Calculated properties

Crystal	System	Theory	Summed IAO partial charge of the outer waters [e]
[Ge(C3H4O3)(OH)4]2− in water	octahedral, singlet, ligand bound by 1 alcohol O and 1 carboxyl O; ligand, in any protonation state: L-lactate	ωB97M-V/SMD//B3LYP-D4 with 12 explicit outer waters	-0.71
[AsO(C2H3O2)(OH)]⁻(aq)	trigonal pyramidal, singlet, ligand bound by 1 carboxyl O; ligand, in any protonation state: acetate	ωB97M-V/SMD//B3LYP-D4 with 12 explicit outer waters	-0.37